Within PBEsol, atomic Cl_ads on the (111) face of copper [Fm-3m, No. 225] (unreconstructed, with the A step (close-packed, with a square microfacet), on the vicinal (557) surface with terraces 12.4 Å wide, one Cl per 7.6 Å of step, with Cl at the step, in an fcc hollow, bonded to 1 Cu of the step's edge and 2 Cu of the terrace) is found to have a vertical position with respect to the bulk-terminated step edge (positive upward) of 1.77 Å, a lateral distance from the unrelaxed step edge (positive towards the lower terrace) of -1.33 Å and a shortest chlorine-copper distance of 2.29 Å.